| compound | space group | case | theory | result |
|---|---|---|---|---|
| Mg$_3$CdZn$_4$Si$_6$As$_{12}$S$_2$ | P1 | gap: own, wavelength: 589, thickness: 500 | r²SCAN with independent particles and r²SCANh's gap, at 589 nm | refractive index at 589 nm (for photon energies below the direct gap) 3.24; optical birefringence at λ = 589 nm (provided ħω is below the direct bandgap) 0.064 |
| Mg$_{19}$BeSe$_{20}$ | P3m1 | gap: G0W0, wavelength: 589, thickness: 500 | r²SCAN with independent particles and G0W0's gap, at 589 nm | refractive index at 589 nm (for photon energies below the direct gap) 2.39; optical birefringence at λ = 589 nm (provided ħω is below the direct bandgap) 0.016 |
| Sc2SnO4 | Pnma | - | an independent-particle absorption spectrum (r²SCAN, shifted to HSE06's gap) | refractive index at 589 nm (for photon energies below the direct gap) 2.47; computed energy of the absorption threshold above the fundamental gap 0.11 eV; Δn at 589 nm 0.218; n(589 nm) 2.47 |
| NaSi$_2$N$_3$ | Cmc2$_1$ | gap: HSE06, wavelength: 589, thickness: 500 | r²SCAN+rVV10 with independent particles and HSE06's gap, at 589 nm | refractive index at 589 nm (for photon energies below the direct gap) 1.96; optical birefringence at λ = 589 nm (provided ħω is below the direct bandgap) 0.057 |
| KCu$_2$ScB$_2$S$_6$ | P$\bar{3}$ | gap: HSE06, wavelength: 589, thickness: 500 | r²SCAN with independent particles and HSE06's gap, at 589 nm | refractive index at 589 nm (for photon energies below the direct gap) 2.43; optical birefringence at λ = 589 nm (provided ħω is below the direct bandgap) 0.514 |
| CaO$_2$ | C2/c | gap: HSE06, wavelength: 589, thickness: 500 | r²SCAN with independent particles and HSE06's gap, at 589 nm | refractive index at 589 nm (for photon energies below the direct gap) 1.77; optical birefringence at λ = 589 nm (provided ħω is below the direct bandgap) 0.205 |
| Zn2TaN3 | Imm2 | gap: HSE06, wavelength: 589, thickness: 500 | r²SCAN with independent particles and HSE06's gap, at 589 nm | refractive index at 589 nm (for photon energies below the direct gap) 2.58; optical birefringence at λ = 589 nm (provided ħω is below the direct bandgap) 0.141 |